{"formula": "Ge2Sb2Se2S3", "sg": "Cm", "xc": "MACE-MPA-0 (machine-learned potential)", "volume [Å³ per atom]": 26.3}
{"formula": "Sb2S3", "sg": "R-3m", "case": "two-dimensional crystal, 1 monolayer", "xc": "PBE+D3(BJ)", "cleavage energy [J/m²]": 0.35}
{"formula": "La2ScAlO6", "sg": "R-3", "case": "(11-20) face, 8.3 Å thick layer", "xc": "r2SCAN", "electron affinity [eV]": 2.05}
{"formula": "In2GaN3", "sg": "C2/m", "case": "neutral Ga vacancy, under +2.25% of biaxial strain in the (10-10) plane ({211} on the underlying cubic axes), 24-atom cell, from the pure elements", "xc": "PBEsol", "remark": "doubtful: it includes the strain energy of another functional's geometry", "formation energy [eV]": 5.00}
{"formula": "Cs2YAgF6", "sg": "Fm-3m", "case": "Au atom occupying an Ag lattice site, 1 in every 4 substituted", "xc": "HSE06@PBE", "calculated widest gap near the Fermi level [eV]": 3.599, "calculated gap between filled and empty levels [eV]": 3.599}
{"formula": "Sc2InN3", "sg": "Immm", "xc": "PBE", "calculated widest gap near the Fermi level [eV]": 1.143, "calculated gap between filled and empty levels [eV]": 1.143}
{"formula": "CoAl3", "sg": "P4/mmm", "case": "(110) face, 5.8 Å thick layer", "xc": "LDA", "work function [eV]": 4.63}
{"formula": "Zn6S5Se", "sg": "P3m1", "xc": "WC", "calculated widest gap near the Fermi level [eV]": 1.530, "calculated gap between filled and empty levels [eV]": 1.530}